transition-state theory on optB88-vdW//r2SCAN+rVV10 (no better than guessing on published processes) run on bare Cu(111) versus amorphous HfO2 with 6.7 OH per nm², initial uptake of methoxo(methyl)bis(methylcyclopentadienyl)hafnium after the inhibitor trimethoxy(propyl)silane (100 Pa; a layer with a one-molecule gap in each cell wherever it stays), precursor at 10 Pa (remark: r2SCAN+rVV10 missed its lab check on sticking probabilities; first steps on ideal surfaces, not a film's selectivity; one patch of a glass that a learned potential made; the limits are for a further step that takes 1 s or no time; this approach missed its lab check on selectivity) finished: lower bound on log10 of the ratio of uptake rates, Cu(111) to HfO2, at 150 °C = -10.3, upper bound of log_10(r_Cu(111)/r_HfO2), r = uptake rate, at 150 °C = 10.9